Calculated properties

MgPbO₂ (P4/nmm, #129) (-0.8% strain applied along the [001] axis) was studied in PBEsol, where its lowest optical-branch frequency at the BZ center (negative for an imaginary mode) equals -100.3 1/cm and its ε_∞ (isotropic average) equals 4.472.
ordered MnSe₀.₅Te₀.₅ (P-6m2, #187) was studied in LDA, where its lowest optical-branch frequency at the BZ center (negative for an imaginary mode) equals 104.4 1/cm.
CdZnSc4O8 (F-43m) was studied in MACE-MPA-0 (machine-learned potential), where its lowest optical-branch frequency at the BZ center (negative for an imaginary mode) equals 115.8 1/cm.
Nb₆AlAs (Pm-3, #200) was studied in PET-OMAD-S (machine-learned potential), where its lowest optical-branch frequency at the BZ center (negative for an imaginary mode) equals 98.29 1/cm.
Within rVV10, ordered MoS₀.₅Se₀.₇₅Te₀.₇₅ (P3m1, #156) is found to have a lowest optical-branch frequency at the BZ center (negative for an imaginary mode) of 15.67 1/cm.
A sheet of Sc2Se2Te was studied in MACE-MPA-0+D3(BJ) (machine-learned potential), where its lowest optical-branch frequency at the BZ center (negative for an imaginary mode) equals 59.75 1/cm.
Pd₂NiPtGe₄ (Pm, #6) was studied in SevenNet-0 (machine-learned potential), where its lowest optical-branch frequency at the BZ center (negative for an imaginary mode) equals 53.46 1/cm.
SnSi7 (R3) (at 6 GPa) was studied in PET-OMat-S (machine-learned potential), where its lowest optical-branch frequency at the BZ center (negative for an imaginary mode) equals 77.66 1/cm.
Within PBEsol, ordered Ge₀.₇₅Si₀.₂₅ (P3m1, #156) is found to have a lowest optical-branch frequency at the BZ center (negative for an imaginary mode) of 55.76 1/cm.
Within PBEsol, a nanosheet of SnPtSe₄ is found to have a lowest optical-branch frequency at the BZ center (negative for an imaginary mode) of 78.31 1/cm.
ordered Ge₀.₁₂₅Si₀.₈₇₅ (P-43m, #215) ((001) plane strained biaxially by -2.4%) was studied in PET-MAD-S 1.6 (machine-learned potential), where its lowest optical-branch frequency at the BZ center (negative for an imaginary mode) equals 133.1 1/cm.
GeSi₅ (P2/m, #10) was studied in SevenNet-0 (machine-learned potential), where its lowest optical-branch frequency at the BZ center (negative for an imaginary mode) equals 88.80 1/cm.